Compound & Symmetry & System & Theory & Remark & Result & measured \\
\hline
rhombohedral Cd2SeTe & R3m, No. 160 & -1% (0001) biaxial strain & revPBE+D3(BJ) & - & minimum optical phonon frequency ω_min at the Γ point (imaginary modes negative) 22.92 1/cm & - \\
rhombohedral AsGaInP & R3m, No. 160 & - & PBEsol & - & minimum optical phonon frequency ω_min at the Γ point (imaginary modes negative) 54.48 1/cm & - \\
rutile O2Ti & P42/mnm, No. 136 & +0.5% (001) biaxial strain & Buckingham (force field) & - & minimum optical phonon frequency ω_min at the Γ point (imaginary modes negative) 152.1 1/cm & - \\
tetragonal CaO3Ti & P4mm, No. 99 & - & RPBE+U & doubtful: it relaxed to a cell whose proportions differ from the given one's by over 8% & minimum optical phonon frequency ω_min at the Γ point (imaginary modes negative) 121.4 1/cm; average high-frequency dielectric constant 4.254; n∞ (orientational average) 2.062; optical birefringence (extraordinary minus ordinary) -0.093 & CaO3Ti (Pnma): electronic permittivity 6 (square of refractive index); CaO3Ti (perovskite, Pnma): refractive index 2.34 (at 589 nm), size of the birefringence 0.017 (at 589 nm) \\
monoclinic HfMoO5 & C2/m, No. 12 & uniaxially strained by -0.8% along [100] & PBEsol & - & minimum optical phonon frequency ω_min at the Γ point (imaginary modes negative) 46.17 1/cm & - \\
cubic Li2Mg & Fd-3m, No. 227 & - & PBE & - & minimum optical phonon frequency ω_min at the Γ point (imaginary modes negative) 82.29 1/cm & - \\
hexagonal B2Mn & P6/mmm, No. 191 & -2.4% (11-20) biaxial strain & r2SCAN & not the ground state; doubtful & minimum optical phonon frequency ω_min at the Γ point (imaginary modes negative) 329.2 1/cm & - \\
Ga3AlN4 & P-43m & +1.6% biaxial strain in the (001) plane, other dimensions held & GFN1-xTB (tight binding) & - & minimum optical phonon frequency ω_min at the Γ point (imaginary modes negative) 120.0 1/cm & - \\
corundum-type In2O3 & - & +2% (0001) biaxial strain, out-of-plane dimension fixed & PET-OMAD-S (machine-learned potential) & - & minimum optical phonon frequency ω_min at the Γ point (imaginary modes negative) 116.1 1/cm & - \\
CuPt-ordered GaAlAs2 & R3m & at 0.5 GPa & GFN1-xTB (tight binding) & - & minimum optical phonon frequency ω_min at the Γ point (imaginary modes negative) 42.72 1/cm & - \\
cubic CMg3Te & Pm-3m, No. 221 & - & PBEsol & - & minimum optical phonon frequency ω_min at the Γ point (imaginary modes negative) 117.3 1/cm & - \\
rhombohedral BiFeO3 & R3c & at 7.5 GPa & PBEsol & - & minimum optical phonon frequency ω_min at the Γ point (imaginary modes negative) 103.0 1/cm & - \\
rhombohedral Al2PSb & R3m, No. 160 & - & PBEsol & - & minimum optical phonon frequency ω_min at the Γ point (imaginary modes negative) 69.25 1/cm & - \\
tetragonal HfO2 & - & - & LDA & - & minimum optical phonon frequency ω_min at the Γ point (imaginary modes negative) 110.1 1/cm; average high-frequency dielectric constant 5.070; n∞ (orientational average) 2.252; optical birefringence (extraordinary minus ordinary) -0.085 & HfO2 (phase not stated): electronic permittivity 4 (refractive index squared), refractive index 1.95 (infrared) \\
rhombohedral BaO6SrZr2 & R3m, No. 160 & - & PBEsol & - & minimum optical phonon frequency ω_min at the Γ point (imaginary modes negative) -142.3 1/cm; average high-frequency dielectric constant 4.766; n∞ (orientational average) 2.183; optical birefringence (extraordinary minus ordinary) -0.004 & - \\
AgCo3 & Pm-3m & - & PBE & - & minimum optical phonon frequency ω_min at the Γ point (imaginary modes negative) 84.47 1/cm & - \\
orthorhombic BiIO2Sr & Cmcm, No. 63 & +1% (010) biaxial strain, out-of-plane dimension fixed & PBEsol & - & minimum optical phonon frequency ω_min at the Γ point (imaginary modes negative) 50.28 1/cm; average high-frequency dielectric constant 5.018; n∞ (orientational average) 2.240 & - \\
hexagonal BInN2 & P-6m2, No. 187 & - & rev-vdW-DF2 & - & minimum optical phonon frequency ω_min at the Γ point (imaginary modes negative) -280.3 1/cm & - \\
hexagonal B2V & - & - & PET-OMat-S (machine-learned potential) & - & minimum optical phonon frequency ω_min at the Γ point (imaginary modes negative) 457.4 1/cm & - \\
cubic SZn & - & +2% (111) biaxial strain & WC & - & minimum optical phonon frequency ω_min at the Γ point (imaginary modes negative) 275.2 1/cm & - \\
rhombohedral S7SeSn4 & R3m, No. 160 & - & PET-OMat-S (machine-learned potential) & - & minimum optical phonon frequency ω_min at the Γ point (imaginary modes negative) 60.54 1/cm & - \\
rhombohedral AlInO3 & R3c, No. 161 & - & MACE-MPA-0 (machine-learned potential) & - & minimum optical phonon frequency ω_min at the Γ point (imaginary modes negative) 139.5 1/cm & - \\
elpasolite Cl6Cs2LaLi & - & strained +0.75% in shear between [001] and [110] & r2SCAN & - & minimum optical phonon frequency ω_min at the Γ point (imaginary modes negative) 25.44 1/cm; average high-frequency dielectric constant 2.777; n∞ (orientational average) 1.666 & - \\
rhombohedral SbScSeTe2 & R3m, No. 160 & - & PBE+D3(BJ) & - & minimum optical phonon frequency ω_min at the Γ point (imaginary modes negative) 46.20 1/cm & - \\
Zn3S2Se & Imm2 & -3% biaxial strain in the (010) plane & PBEsol & - & minimum optical phonon frequency ω_min at the Γ point (imaginary modes negative) 70.65 1/cm; average high-frequency dielectric constant 6.508; n∞ (orientational average) 2.551 & - \\
CdF2 & - & nanosheet & RPBE & - & minimum optical phonon frequency ω_min at the Γ point (imaginary modes negative) 243.0 1/cm & - \\
S3Sb4SeTe2 & - & nanosheet, +4% uniaxial strain along the shortest lattice vector & PBEsol & - & minimum optical phonon frequency ω_min at the Γ point (imaginary modes negative) -35.09 1/cm & - \\
orthorhombic Si5Sn & Imm2, No. 44 & - & GFN1-xTB (tight binding) & - & minimum optical phonon frequency ω_min at the Γ point (imaginary modes negative) 74.40 1/cm & - \\
cubic Cs2F6InRb & Fm-3m, No. 225 & - & PBE & - & minimum optical phonon frequency ω_min at the Γ point (imaginary modes negative) -55.22 1/cm & - \\
tetragonal Li3PS4 & I-42m, No. 121 & - & PET-OMat-S (machine-learned potential) & - & minimum optical phonon frequency ω_min at the Γ point (imaginary modes negative) 103.4 1/cm & - \\
rhombohedral I6TiZn & R-3, No. 148 & - & PET-MAD-S 1.6 (machine-learned potential) & - & minimum optical phonon frequency ω_min at the Γ point (imaginary modes negative) -49.66 1/cm & - \\
tetragonal GeHfO4 & I-4m2, No. 119 & under an applied pressure of 6 GPa & AM05 & - & minimum optical phonon frequency ω_min at the Γ point (imaginary modes negative) 150.9 1/cm & - \\